crystal, symmetry, functional, result
TaMoN, P4/nmm, DFT (PBEsol), "e-ph-limited resistivity at 300 K, minimised over current direction 8.09 μΩ-cm; ρ_max/ρ_min over crystal directions 6.03; electron-phonon resistivity at 77 K in the Ziman approximation 1.55 μΩ-cm; relative temperature coefficient of the electron-phonon resistivity, d(ln ρ)/dT, at 300 K 0.386 % per K; Drude scattering time τ at 300 K 13.6 fs; Drude plasma frequency ωp from PBEsol 5.68 eV"
Ba4O3, R-3m, r2SCAN meta-GGA, "e-ph-limited resistivity at 300 K, minimised over current direction 64.02 μΩ-cm"
Zr2PS2, R-3m, DFT (PBEsol), "e-ph-limited resistivity at 300 K, minimised over current direction 46.04 μΩ-cm; ρ_max/ρ_min over crystal directions 7.67; electron-phonon resistivity at 77 K in the Ziman approximation 10.03 μΩ-cm; relative temperature coefficient of the electron-phonon resistivity, d(ln ρ)/dT, at 300 K 0.367 % per K; Drude scattering time τ at 300 K 5.8 fs; Drude plasma frequency ωp from PBEsol 3.60 eV"
Sc2Mg2Ag, I4/mmm, DFT (PBEsol), "e-ph-limited resistivity at 300 K, minimised over current direction 29.95 μΩ-cm; ρ_max/ρ_min over crystal directions 1.33; electron-phonon resistivity at 77 K in the Ziman approximation 6.37 μΩ-cm; relative temperature coefficient of the electron-phonon resistivity, d(ln ρ)/dT, at 300 K 0.351 % per K; Drude scattering time τ at 300 K 9.5 fs; Drude plasma frequency ωp from PBEsol 3.98 eV"
Ti3GeC, Cmcm, DFT (PBEsol), "e-ph-limited resistivity at 300 K, minimised over current direction 15.21 μΩ-cm; ρ_max/ρ_min over crystal directions 3.51; electron-phonon resistivity at 77 K in the Ziman approximation 2.43 μΩ-cm; relative temperature coefficient of the electron-phonon resistivity, d(ln ρ)/dT, at 300 K 0.411 % per K; Drude scattering time τ at 300 K 13.4 fs; Drude plasma frequency ωp from PBEsol 3.72 eV"
AlB2-type ZrB2, -, r2SCAN meta-GGA, "e-ph-limited resistivity at 300 K, minimised over current direction 4.84 μΩ-cm"
Ti2Pd3Pt3, P63/mmc, DFT (PBEsol), "e-ph-limited resistivity at 300 K, minimised over current direction 18.98 μΩ-cm; ρ_max/ρ_min over crystal directions 1.51; electron-phonon resistivity at 77 K in the Ziman approximation 3.74 μΩ-cm; relative temperature coefficient of the electron-phonon resistivity, d(ln ρ)/dT, at 300 K 0.363 % per K; Drude scattering time τ at 300 K 34.6 fs; Drude plasma frequency ωp from PBEsol 2.40 eV"
ZrTi3N4, Cmmm, r2SCAN meta-GGA, "e-ph-limited resistivity at 300 K, minimised over current direction 20.75 μΩ-cm"
fcc Ca, Fm-3m, DFT (PBEsol), "e-ph-limited resistivity at 300 K, minimised over current direction 10.67 μΩ-cm; ρ_max/ρ_min over crystal directions 1.00; electron-phonon resistivity at 77 K in the Ziman approximation 2.07 μΩ-cm; relative temperature coefficient of the electron-phonon resistivity, d(ln ρ)/dT, at 300 K 0.348 % per K; Drude scattering time τ at 300 K 27.2 fs; Drude plasma frequency ωp from PBEsol 4.11 eV"
Zr2ZnC, Cmcm, r2SCAN meta-GGA, "e-ph-limited resistivity at 300 K, minimised over current direction 25.74 μΩ-cm"
Ti2AlC MAX phase, P6_3/mmc, r2SCAN meta-GGA, "e-ph-limited resistivity at 300 K, minimised over current direction 8.37 μΩ-cm"
ZrTi2SnN, Cmcm, r2SCAN meta-GGA, "e-ph-limited resistivity at 300 K, minimised over current direction 22.69 μΩ-cm; ρ_max/ρ_min over crystal directions 4.39; electrical resistivity due to phonon scattering at 77 K, calculated with Ziman's formula and the r2SCAN functional 5.55 μΩ-cm; phonon-limited (1/ρ)(dρ/dT) at T = 300 K from r2SCAN 0.389 % per K; Drude momentum relaxation time at T = 300 K calculated with r²SCAN 12.0 fs; plasma energy ħω_p (r2SCAN) 3.00 eV"